DFT results

compound & case & method & remark & result \\
\hline
low-cristobalite SiO$_2$(101) carrying 4.9 single (Q³) SiOH groups per 100 Å² & reaction O-AlMe2* + OH → O-AlMe(OH)* + Me (ligand's substitution by a radical; following O-H* + AlMe3 → O-AlMe2* + CH4; the grafted Al is bonded to one O and one OH of the surface), simulation cell of area 1.63 nm² & r2SCAN+rVV10 & - & TS bond length of the new Al-O bond 1.74 Å; TS bond length of the scissile Al-C bond 2.37 Å \\
hydroxylated α-Al2O3(0001), with 15.3 bridging OH per nm² & reaction O-AlMe2* + H2O2 → O-AlMe(OMe)* + H2O (oxidant's insertion; following O-H* + AlMe3 → O-AlMe2* + CH4; the grafted Al is bonded to one O and one OH of the surface), 1.37 nm² cell & r2SCAN+rVV10 & - & d(Al–O) at the TS (bond formed) 1.96 Å; d(C–O) at the TS (bond formed) 2.41 Å; d(H–O) at the TS (bond formed) 1.97 Å; TS bond length of the Al–C bond that is cleaved 2.11 Å; TS bond length of the O–O bond that is cleaved 1.68 Å; TS bond length of the O–H bond that is cleaved 0.98 Å \\
adsorbate-free amorphous InGaZnO$_4$ & reaction AlCl3 → AlCl2* + Cl* (dissociative adsorption), simulation cell of area 1.16 nm² & r2SCAN+rVV10 & one patch of a glass that a learned potential made & TS bond length of the new Al-O bond 1.85 Å; TS bond length of the new Cl-Zn bond 2.21 Å; TS bond length of the scissile Al-Cl bond 2.72 Å \\
native copper oxide modeled as Cu$_2$O(100) with 5.6 bridging OH nm⁻² & reaction AlMe2(OiPr) → AlMe(OiPr)* + Me* (AlMe2(OiPr) = isopropoxodimethylaluminium), supercell area of 1.43 nm² & r2SCAN+rVV10 & - & d$_{TS}$(Al–O) of the bond formed in the reaction 1.75 Å; d$_{TS}$(C–Cu) of the bond formed in the reaction 1.91 Å; d$_{TS}$(Al–C) of the bond cleaved in the reaction 2.65 Å; lower bound on ν$_{imag}$ of the transition state 157 cm⁻¹ \\